{"compound": "gas-phase reaction Zn(NEt2)2 → ZnH(NEt2) + EtN=CHMe", "method": "PBE0-D3(BJ)", "magnitude of the transition state's imaginary frequency [cm-1]": 674, "C-H distance in the transition state (breaking bond) [Å]": 1.613, "Zn-N distance in the transition state (breaking bond) [Å]": 2.042, "Zn-H distance in the transition state (forming bond) [Å]": 1.678}
{"compound": "gas-phase reaction SiI3OCH(CH3)2 → CH3CHCH2 + SiI3OH", "method": "PBE0-D3(BJ)", "magnitude of the transition state's imaginary frequency [cm-1]": 1124, "C-H distance in the transition state (breaking bond) [Å]": 1.223, "C-O distance in the transition state (breaking bond) [Å]": 2.263, "O-H distance in the transition state (forming bond) [Å]": 1.519}
{"compound": "gas-phase reaction SiH3Cl → SiH2 + HCl", "method": "ωB97M-V", "magnitude of the transition state's imaginary frequency [cm-1]": 752, "Si-H distance in the transition state (breaking bond) [Å]": 1.762, "Si-Cl distance in the transition state (breaking bond) [Å]": 2.524, "Cl-H distance in the transition state (forming bond) [Å]": 1.447}
{"compound": "gas-phase reaction Te(NHtBu)2 → Te(NH2)(NHtBu) + Me2C=CH2", "method": "PBE0-D3(BJ)", "magnitude of the transition state's imaginary frequency [cm-1]": 1132, "C-H distance in the transition state (breaking bond) [Å]": 1.683, "N-C distance in the transition state (breaking bond) [Å]": 1.572, "N-H distance in the transition state (forming bond) [Å]": 1.147}